Computed values

| crystal | space group | theory | remark | B0 [GPa] |
|---|---|---|---|---|
| Ba2Se3S | P1 | PET-OMat-S+D3(BJ) (machine-learned potential) | - | 32 |
| monoclinic As2PbSb2SnZn2 | No. 5 | SevenNet-0 (machine-learned potential) | doubtful: it relaxed to a cell whose proportions differ from the given one's by over 8% | 39 |
| hexagonal Br3FrMn | No. 194 | PBEsol | not the ground state | 15 |
| Al5PSb4 | I-4 | PBEsol | - | 59 |
| TaCrGaC | P-3m1 | PET-OMat-S (machine-learned potential) | - | 165 |
| CaZnO2 | Pnma | MACE-MPA-0 (machine-learned potential) | - | 96 |
| In4Sb3P | P-43m | MACE-MPA-0 (machine-learned potential) | - | 44 |
| monoclinic PdSeO3 (palladium selenite) | No. 11 | r2SCAN+rVV10 | - | 31 |
| tetragonal B3CCa4Ru4 | No. 107 | PET-MAD-S 1.6 (machine-learned potential) | - | 42 |
| monoclinic CSi4Ta2Zr4 | No. 12 | PBEsol | - | 109 |
| rhombohedral AlAsSZn | No. 160 | PET-OMAD-S+D3(BJ) (machine-learned potential) | - | 75 |
| Au9Sn | C2/m | PBEsol | - | 154 |